DFT results

## γ-molybdenum monocarbide [P-6m2]
GGA-PBEsol results
E_form: -0.23 eV/atom
lab value: formation enthalpy -8.4 kJ/mol, or -0.0435 eV/atom (simple hexagonal, 298 K)